Computed values

a calculation of effective masses (r2SCAN on HSE06's structure, without spin-orbit coupling) predicts that tetragonal NaBeP [P4/nmm] has an average effective mass of holes of 0.42 m₀, a DOS effective mass of electrons m_de of 1.03 m₀, a minimum directional electron effective mass of 0.33 m₀, an electron effective mass in the heaviest direction of 2.66 m₀, an energy separation to the next conduction band at the CBM of 0.57 eV and a hole DOS mass of 2.25 m₀.

PBE, averaged at 300 K predicts that BaTeO3 [R3m] has an average effective mass of holes of 0.26 m₀.

r2SCAN, averaged at 300 K gives orthorhombic CaSn2O5 [Cmcm] an average effective mass of holes of 4.13 m₀.

r2SCAN+rVV10, averaged at 300 K gives Mg2PI [R-3m] an average effective mass of holes of 0.869 m₀.

a calculation of effective masses (r2SCAN on HSE06+D3's structure, without spin-orbit coupling) gives SnAsI [R3m] an average effective mass of holes of 0.62 m₀, a DOS effective mass of electrons m_de of 0.56 m₀, a minimum directional electron effective mass of 0.20 m₀, an electron effective mass in the heaviest direction of 0.31 m₀, an energy separation to the next conduction band at the CBM of 1.39 eV and a hole DOS mass of 1.77 m₀.

r2SCAN, averaged at 300 K predicts that cubic HgSi2O4 [F-43m] has an average effective mass of holes of 2.41 m₀.

r2SCAN, averaged at 300 K predicts that cubic BiRhTe [P213] has an average effective mass of holes of 0.29 m₀.

r2SCAN+rVV10, averaged at 300 K gives monoclinic BaPb2S3 [C2/m] an average effective mass of holes of 0.35 m₀.